Crystal, Symmetry, Method, Result
rhombohedral Cd₃MgS₂Se₂, R-3m, MACE-MPA-0 (machine-learned potential), shear modulus (Hill average) 30.50 GPa; Young's modulus (Hill average) 79.12 GPa; elastic constant C11 106.1 GPa; elastic constant C12 43.55 GPa; elastic constant C13 44.99 GPa; elastic constant C33 105.1 GPa
orthorhombic MoCo₅, Cmmm, LDA, computed band gap 0.00 eV